1. pristine TiN (100) facet, Ni atom (in C5H5Ni; bonded to 5 C, and to N of the surface) of reacted NiCp2 (split into C5H5Ni (on N) and C5H5 (on Ti)), coverage 0.86 per nm²: PBEsol ΔSCF on r2SCAN+rVV10 geometries (remark: not checked against measurements; other products may be lower; less sure for a transition metal in a compound) work-function-corrected Ni 2p3/2 binding energy shift vs. Ni with 4 bonded C neighbours in Ni(CO)4 vapour (Φ of the adsorbate-free surface added) -6.12 eV
2. WOF3 adsorbed on Si-terminated tetragonal WSi2(112) precovered with 12.9 O per nm², 1.24 nm² cell: rev-vdW-DF2 (remark: the surface itself rearranges; the layer rearranges into a higher form than its reference, and a lower one may exist; may include a further rebuilding of the surface) shortest W–Si bond length between adsorbate and surface 2.55 Å, shortest bond from adsorbate W to surface W 2.58 Å, shortest F–Si bond length between adsorbate and surface 1.68 Å, shortest O–Si bond length between adsorbate and surface 1.69 Å, longest intra-adsorbate W-F bond length 2.36 Å, r(W–O) within the adsorbate 2.18 Å
3. α-AlF3(01-12) plus one AlF3 unit, ligand transfer F* + SiI(CH3)3 → I* + SiF(CH3)3, which hands I to the added Al atom (originally bonded to 5 F), 1.92 nm² cell: ωB97M-V//r2SCAN+rVV10 (remark: r2SCAN+rVV10 missed its lab check on barriers; a higher saddle may lie on the way; a lower path may exist; the barrier may be largely the molecule's release from another site; the product has a lower form) maximum energy climb along the path through desorption, from any state to a later one 1.82 eV
4. the reaction SiH3N(CH3)2* → N(CH3)2* + SiH3* on Si-terminated C54-TiSi2(111) precovered with 17.6 Ti per nm², 1.36 nm² cell: harmonic transition-state theory on RPBE//rev-vdW-DF2 (remark: the program warned about an electronic state; an adsorbed state may be short-lived; it may split as it lands; may be too fast, as any rise to the separated fragments isn't counted) log10 of the forward rate coefficient in s⁻¹ at 200 °C 11.4, log10 of the forward rate coefficient in s⁻¹ at 300 °C 11.7, log10 of the forward rate coefficient in s⁻¹ at 400 °C 11.9
5. alpha-quartz silicon(IV) oxide (space group #154), O_i–Zr_Si complex, charge +1, spin 1/2, about C1 symmetry, nucleus: Si with 4 O at 1.60 to 1.62 Å, 3.61 Å from the atom with the most spin: HSE06 (remark: the isotropic part lacks core polarization) ²⁹Si isotropic hyperfine coupling constant 0.73 MHz, ²⁹Si dipolar hyperfine coupling T (A∥ = a_iso + 2T) -0.30 MHz
6. fluorinated monoclinic HfO2(-111), with 18.3 F per nm², one impact of a neutral 35 eV Ar atom, incident along the normal, aimed at a point 0.1 Å from the highest atom, which is F, on a line that passes 0.08 Å from F 1.8 Å above the top and 0.69 Å from Hf at the top, slab at 0 K, depths below the host's highest atom, negative above it: r2SCAN molecular dynamics (remark: one trajectory, not a mean) distance between the projectile and the closest atom at time 1 fs 3.22 Å, distance between the projectile and the closest atom at time 6 fs 2.57 Å, distance between the projectile and the closest atom at time 11 fs 1.94 Å, distance between the projectile and the closest atom at time 16.6 fs 1.45 Å, distance between the projectile and the closest atom at time 19.4 fs 1.43 Å, distance between the projectile and the closest atom at time 42.1 fs 2.76 Å
7. protolytic cleavage of a ligand from HfCl4 by (CH3)2NNH2 yielding Hf(CH3N(CH3)NH)Cl3 and HCl in the gas phase: ωB97X-D3(BJ) newly formed Hf–N bond distance in product 1 2.00 Å, Mayer bond index for the Hf-N bond formed in the first product 1.40, charge on Hf in the first product from Hirshfeld population analysis 0.62 e, r(H–Cl) for the bond formed in the second product 1.28 Å, MBO(H–Cl) for the new bond in the second product 0.99
8. polar orthorhombic (Pca21) Hf0.5Zr0.5O2 with Sr on 3.12% of the cation sites and compensating vacancies on 1.56% of the O sites, (001) film at -1% biaxial strain, one quasi-random Zr16Hf15SrO63 cell, lowest unconstrained path found for polarization reversal in 32 formula units: HSE06 on r2SCAN+rVV10 geometries theoretical band gap (at the transition state) 5.3 eV
9. α-gallia (space group #167), Rh_Ga center: r2SCAN with HSE06 band edges (remark: less sure for a partly filled d or f shell; the host's gap may be too narrow) transition level ε(2+/+) measured from the VBM 1.10 eV, transition level ε(2+/+) measured down from the CBM 3.54 eV, transition level ε(+/0) measured from the VBM 1.92 eV, transition level ε(+/0) measured down from the CBM 2.72 eV
10. reaction Ru(C2H5)Cp(CO)2* + O* → Ru(cyclo[CCHCHCHCH])(C2H5)(CO)2* + OH* on Ru(10-11): rev-vdW-DF2 (remark: this method missed its lab check) activation barrier with respect to the separately adsorbed reactants 0.94 eV
11. gaseous MoCl(CO), name: carbonylchloromolybdenum: binary-encounter-Bethe (BEB) theory on G0W0 levels//ωB97X-D3(BJ) (remark: not checked against measurements) total cross section for ionization by electron impact at 70 eV 12.6 Å², total cross section for ionization by electron impact at 100 eV 12.2 Å², total cross section for ionization by electron impact at 200 eV 9.66 Å², total cross section for ionization by electron impact at 500 eV 5.69 Å², total cross section for ionization by electron impact at 1000 eV 3.46 Å²
12. amorphous indium gallium zinc oxide with an atomic ratio of In:Ga:Zn = 2:3:1, O atom (bonded to 1 In, 1 Ga and 1 Zn; 2.99 Å from the defect) at an O vacancy (charge 0; the missing O was bonded to 1 In, 1 Ga and 1 Zn; nearest metals In at 1.8 Å, Ga at 2.0 Å, Zn at 2.2 Å, In at 3.3 Å and In at 3.5 Å): r²SCAN (remark: such values missed their lab check; a learned potential made the glass; includes a lasting rearrangement of the glass) NQCC C_Q for ¹⁷O 4.18 MHz, η (EFG) 0.21
13. tungsten monocarbide (space group #187), WC-type structure, in uniaxial strain normal to (0001), lateral lattice held: RPBE true tensile stress at 1.2% strain 10.6 GPa, true tensile stress at 3% strain 25.1 GPa, true tensile stress at 6% strain 45.5 GPa, true tensile stress at 9% strain 61.9 GPa, true tensile stress at 12% strain 74.9 GPa
14. adsorbate-free Cu(100), Al atom (in C2H6Al; bonded to 2 C, and to 4 Cu of the surface) of the adsorbed product of the step AlMe3 → AlMe2* + Me*, coverage 0.99 per nm²: r2SCAN+rVV10 (remark: the product may have lower forms) shortest Al–C bond length 1.96 Å, d_max(Al–C) 2.03 Å, minimum adsorbate–substrate bond length d(Al–Cu) 2.51 Å, maximum Al–Cu bond distance to the substrate 2.60 Å, height above the topmost non-hydrogen atom of the adsorbate-free surface 1.9 Å
15. amorphous indium gallium zinc oxide with an atomic ratio of In:Ga:Zn = 10:1:1, O atom (bonded to 3 In; 2.92 Å from the defect) at interstitial H (charge -1; as a hydroxyl; nearest metals Ga at 2.5 Å, In at 2.7 Å, In at 2.9 Å, In at 2.9 Å and In at 2.9 Å): r²SCAN (remark: such values missed their lab check; a learned potential made the glass; metals trap two of the electrons, and in HSE06 such forms are almost never as stable as charge +1) NQCC C_Q for ¹⁷O 3.80 MHz, η (EFG) 0.17
16. gaseous Cu(acac)(OH2), name: (acetylacetonato)(aqua)copper: G0W0@ωB97X-D3(BJ)//ωB97X-D3(BJ) (remark: not checked against measurements) electron binding energy of occupied level 1, numbered downward from the highest with degenerate levels taken together 7.4 eV, electron binding energy of occupied level 2, numbered downward from the highest with degenerate levels taken together 8.1 eV, electron binding energy of occupied level 3, numbered downward from the highest with degenerate levels taken together 8.8 eV, electron binding energy of occupied level 4, numbered downward from the highest with degenerate levels taken together 9.1 eV, electron binding energy of occupied level 5, numbered downward from the highest with degenerate levels taken together 10.1 eV, electron binding energy of occupied level 6, numbered downward from the highest with degenerate levels taken together 10.6 eV
17. bare Ag(111) substrate, ordered monolayer of the phosphonic acid C11H25O3P (R-PO(OH)2 → RPO3H* + ½ H2, R = undecyl), 3.97 molecules per nm², 2 per cell: optB88-vdW on rev-vdW-DF2 geometries (remark: this kind of calculation missed its lab check; such changes were mostly too negative; noisy by about 0.05 eV) ΔWF upon coating -0.47 eV
18. ordered Hf0.5Zr0.5O2 (space group #7), Va_O–Sc_Hf complex, polar orthorhombic phase, Hf and Zr in alternate (001) planes, charge 0, spin 1/2, on the O site with 2 Hf and 1 Zr at a mean 2.11 Å, about C1 symmetry, nucleus: Zr with 6 O at 2.02 to 2.22 Å, with the most spin: PBEsol on HSE06 geometries (remark: the isotropic part lacks core polarization) ⁹¹Zr anisotropic hyperfine coupling constant b (A∥ = a + 2b) -10.6 MHz
19. the aqueous cleavage of the Si-N bond of Si(NH2)3-NH2 (a cluster model of silicon nitride) by acid hydrolysis with H3O⁺, no further explicit waters, etchant at 1 mol/L, associative path: ωB97M-V/SMD//B3LYP-D4 (remark: this method missed its lab check; with so few waters the barrier may be far off; ωB97M-V's Si-N barriers are far below those from measured etch rates) effective activation Gibbs energy at 25 °C (maximum rise above the lowest preceding minimum, reactants included) 62.1 kJ/mol, log10 of the pseudo-first-order Eyring rate constant per bond in s⁻¹ at 25 °C and 1 mol/L etchant 1.9
20. diamond cubic Si (space group Fd-3m), S on Si's site next to Sb on Si's site, charge 0, spin 1/2, about C3v symmetry, nucleus: Si with 4 Si at 2.35 to 2.37 Å, 3.75 Å from the atom with the most spin, mean of 6 alike: PBEsol on HSE06 geometries (remark: the cell is far too small for this state) atomic spin population (Voronoi partitioning) 0.012 electrons
21. Gd-doped polar orthorhombic Hf0.5Zr0.5O2 (Pca2₁) with Gd on 12.5% of cation sites and charge-compensating vacancies on 3.12% of O sites, (001) film at -2% biaxial strain, one quasi-random Hf14Zr14Gd4O62 cell, uniform polarization reversal through the tetragonal structure: HSE06 on r2SCAN+rVV10 geometries (remark: not checked against measurements; the tetragonal structure is distorted; the reversed state isn't stable) energy barrier to attain the tetragonal phase 21.8 meV per formula unit
22. bare Ir(111), surface Ir atom (bonded to 9 Ir, and to C of the adsorbate; level with the adsorbate-free surface's top heavy atom; one of 4 alike) beside the adsorbed product of the step CCTBA → CO* + C11H10Co2O5* (CCTBA dissociates at its Co-C bond), coverage 0.98 per nm²: r2SCAN+rVV10 (remark: the product may have lower forms) length of the shortest iridium–iridium bond 2.65 Å, maximum Ir–Ir bond length 2.77 Å, substrate–adsorbate bond distance d(Ir–C) 2.09 Å
23. elementary step CHC* → C2* + H* on D0₂₃-type ZrAl3(110) with Al termination: rev-vdW-DF2 (remark: not checked against measurements) reaction energy with each species adsorbed separately 0.36 eV
24. a-HfAl2O5, reaction Al-O + H2 → Al-H + H-O of one molecule with one Al-O bond, at one 1.8 Å bond picked for a low transition state, with the attacked Al bonded to 4 O, and the leaving O to 3 Al at angles of 120° and 131° to the bond: rev-vdW-DF2 on r2SCAN+rVV10 geometries (remark: the same calculation in r2SCAN+rVV10 missed its lab check on reaction energies; a learned potential made the glass; other bonds change too; the search is unsure in glasses with a metal; includes a lasting rearrangement of the glass) reaction energy relative to the gas-phase molecule and the pristine glass (negative = exothermic) 0.92 eV